DFT results

[HSE06+D3(BJ)] C6H4S4 (space group P2_1/c), P = 4.5 GPa: computed lowest direct bandgap = 1.746 eV
[GW (G0W0 from HSE06)] ScNbF8 (space group Amm2): computed lowest direct bandgap = 8.527 eV